First-principles data

| formula | space group | method | remark | top zone-centre optical mode [cm⁻¹] |
|---|---|---|---|---|
| ordered Zn₀.₅Cd₀.₅SnSb₂ | I4̄ | DFT (PBEsol) | without LO-TO splitting | 189 |